First-principles data

formula, symmetry, system, theory, result, experiment
orthorhombic W3Ta, "Ama2, orthorhombic", -, EAM (force field), bulk modulus 241 GPa, -
orthorhombic Tl3VSe2S2, "Fmm2, orthorhombic", -, GGA-PBEsol, highest zone-centre vibration of the computed cell 471.3 cm⁻¹; energy of mixing from Tl3VS4 and Tl3VSe4 in the I-43m structure -1.888 meV/atom, -
trigonal TiMo3Ga2C2, "P3m1, trigonal", -, GGA-PBEsol, elastic constant C33 309.8 GPa; elastic constant C44 144.6 GPa; Poisson's ratio (Hill average) 0.255; longitudinal speed of sound in a polycrystal 6.610 km/s; transverse speed of sound in a polycrystal 3.792 km/s; elastic Debye temperature 533.4 K, -
hexagonal Mn3Pb, "P6_3/mmc, hexagonal", -, r²SCAN, volume 18.2 Å³ per atom, -
orthorhombic Nb5Mn, "Cmmm, orthorhombic", -, HSE, density of states within about 0.2 eV of the Fermi level 0.774 states/eV per atom; shear modulus (Hill average) 39.44 GPa; Young's modulus (Hill average) 110.5 GPa; Poisson's ratio (Hill average) 0.402; longitudinal speed of sound in a polycrystal 5.269 km/s; transverse speed of sound in a polycrystal 2.137 km/s, -
B2ClBr5, Pm, -, rVV10, formation energy -0.81 eV per atom, -
Ti2Ge, I4/mmm, -, GGA-PBEsol, resistivity from phonons at 300 K (in the basal plane) 60.51 μΩ cm; resistivity from phonons at 300 K (along c) 30.75 μΩ cm; electron-phonon coupling constant λ 0.248; electrons' mean free path at 300 K 6.360 nm, -
trigonal Ti3V3Al2C4, "P-3m1, trigonal", -, r²SCAN, formation energy -0.78 eV per atom, -
Pb4Cd2Se5Te, P-3m1, +0.75% biaxial strain in the (0001) plane, r²SCAN, "energy relative to the unstrained cell 0.798 meV/atom; mean in-plane stress, positive in tension 0.603 GPa", -
trigonal ordered Cd0.5Hg0.25Zn0.25Te, "P3m1, trigonal", -, HSE, calculated smallest direct gap 0.982 eV, -
trigonal zinc telluride, "P3m1, trigonal", -, HSE, calculated band gap 2.25 eV, ZnTe (F-43m): band gap 2.26 eV (298 K)
monoclinic ZnC4H4Se2S2, "C2, monoclinic", -, r²SCAN, formation energy -0.04 eV per atom, -
LiLuNiSn, F-43m, -, LDA, lowest optical phonon at the zone centre (negative if imaginary) 154.2 cm⁻¹; birefringence (extraordinary less ordinary index) 0.000, -
cubic Pd3In, "Pm-3m, cubic", -1% uniaxial strain along [001], TPSS, volume 16.0 Å³ per atom, -
monoclinic SnSe2O6, "P2_1/c, monoclinic", -, HSE, lowest optical phonon at the zone centre (negative if imaginary) 30.23 cm⁻¹, -
tetragonal Cd3Al2O6, "I4/mmm, tetragonal", at 6 GPa, HSE, lattice constant a 3.600 Å; density 6.743 g/cm³; mean distance to the nearest neighbour 1.921 Å, -